DFT results

When the band of the bend of NH bonded to two Si (mixed with the antisymmetric Si-N stretch of NH bonded to two Si; 9 modes per cell) on β-Si3N4(0001) with 6.0 Si-H and 6.0 NH per nm² (slab model with a cell area of 1.5 nm²) is calculated with r2SCAN+rVV10 (remark: such values missed their lab check in r2SCAN+rVV10), the harmonic frequency ω of the band's lowest-frequency mode is 1153 cm⁻¹, the max. harmonic freq. in the band is 1180 cm⁻¹, the band position in the harmonic approximation with the electric vector perpendicular to the surface is 1180 cm⁻¹ and the ν̃_harm for in-plane polarised light is 1156 cm⁻¹. We ran r2SCAN+rVV10 on the band of the bend of GeH bonded to three Ge (2 modes per cell) at the reacting site before the step Ge-H* + SiMe3(NMe2) → Ge-NMe2* + SiHMe3 on H-terminated Ge(100)-(2×1) (one H per dimer atom) (slab model with a cell area of 1.3 nm²) and found that its harmonic frequency ω of the band's lowest-frequency mode is 552 cm⁻¹ and its max. harmonic freq. in the band is 557 cm⁻¹. When the band of the umbrella of CH3 bonded to Si (3 modes per cell) at the reacting site after the step N-H* + SiMe3(NMe2) → N-SiMe3* + HNMe2 on Si(100)-(2×1), with one NH2 and one H on each dimer, and every NH2 on the same side of the row (1.2 nm² cell) is calculated with r2SCAN+rVV10 (remark: the product may have lower forms), the harmonic frequency ω of the band's lowest-frequency mode is 1258 cm⁻¹ and the max. harmonic freq. in the band is 1269 cm⁻¹. When the band of the O-C stretch of CH3 bonded to O (mixed with the bend of OH bonded to Si; skeletal bend at Si bonded to C and three O; 2 modes per cell) at the reacting site after the step O-H* + Si(nPr)(OMe)3 → O-Si(nPr)(OMe)2* + MeOH on a-SiO2 terminated by OH at an areal density of 4.1 nm⁻² (slab model with a cell area of 1.5 nm²) is calculated with r2SCAN+rVV10 (remark: such values missed their lab check in r2SCAN+rVV10; one small patch, and a learned potential made the glass; the product may have lower forms), the harmonic frequency ω of the band's lowest-frequency mode is 1079 cm⁻¹, the max. harmonic freq. in the band is 1105 cm⁻¹, the band position in the harmonic approximation with the electric vector perpendicular to the surface is 1100 cm⁻¹ and the ν̃_harm for in-plane polarised light is 1093 cm⁻¹.